DFT results

Within DFT (r2SCAN), the (100) surface of Y2Cr2CSi2 in C2/m (8.5 Å film) (remark: doubtful) is found to have a largest local spin magnetic moment μ_spin of 3.100 μ_B.

a (110)-oriented Ni5FeMn4 surface in P4/mmm, no. 123 (7.7 Å thick film) was studied in DFT (PBEsol), where its magnetization M equals 2.06 μB/atom.

Within DFT (PBEsol), a (010)-oriented Rb4CsF5 surface in C2/m, no. 12 (8.0 Å thick film) is found to have an electron affinity of 0.81 eV.

Within hybrid DFT (HSE06), NiMg3O4 in Cmmm, no. 65 is found to have a polycrystalline shear modulus in the Voigt-Reuss-Hill approximation of 127.1 GPa, a Young's modulus (Voigt–Reuss–Hill average) of 308.0 GPa, a largest local spin magnetic moment μ_spin of 1.732 μ_B, a Poisson's ratio (Voigt–Reuss–Hill average) of 0.211, a polycrystalline longitudinal elastic wave velocity vl of 8.876 km/s and a transverse acoustic velocity vT in polycrystalline form of 5.370 km/s.

Within DFT (r2SCAN), In substituting for Sn (next to 2 Si and 2 Sn) in Sn3Ge8Si in Pmm2 (1 in 12) is found to have a substitution energy of 0.01 eV.

Cu4RhTa in F-43m, no. 216 was studied in DFT (PBEsol), where its volume equals 12.4 Å³ per atom.

Co9WTa2 in P-3m1, no. 164 was studied in PET-OMat-S (machine-learned potential), where its polycrystalline shear modulus in the Voigt-Reuss-Hill approximation equals 127.2 GPa, its Young's modulus (Voigt–Reuss–Hill average) equals 322.2 GPa, its elastic stiffness c11 equals 428.0 GPa, its elastic stiffness c12 equals 145.9 GPa, its elastic stiffness c13 equals 117.5 GPa and its elastic stiffness c33 equals 453.2 GPa.

Within DFT (r2SCAN), Ru substituting for Co in CoPt6In in Pmmm (1 in 4) is found to have a DOS within ~0.4 eV of EF of 0.754 states/eV per atom, a spin polarisation of the electronic states near the Fermi level of -10.83 % and a largest local spin magnetic moment μ_spin of 2.408 μ_B.

A neutral V_Ga center (next to 8 Ga and 4 Mg) in Ga6ZnMg in P4/mmm, no. 123 (32-atom supercell) was studied in LDA+SOC, where its DOS within ~0.4 eV of EF equals 0.380 states/eV per atom.

Within r2SCAN+D3(BJ), a 2D sheet of stibnite (Sb2S3) (1 monolayer) is found to have a VBM depth below vacuum of 5.62 eV.

A neutral Fe-on-Mo antisite in CsFeMo2O8 in P-3 (36-atom cell) was studied in DFT (r2SCAN) (remark: not the ground state), where its average outward relaxation of the first-neighbor shell around the defect equals -0.116 Å and its largest displacement magnitude among host-lattice atoms equals 0.220 Å.

Within optPBE-vdW, La2AsSe in C2/c, no. 15 is found to have a DOS within ~0.4 eV of EF of 0.468 states/eV per atom.